Computed values

According to r²SCAN+rVV10, LiSn3Te4 (lithium tin telluride) (Cmmm, no. 65) has a volume of 30 Å3/atom.